| compound | symmetry | functional | calculated lowest direct bandgap [eV] |
|---|---|---|---|
| Fr2CsTe2 | R-3m | hybrid DFT (HSE06) | 2.10 |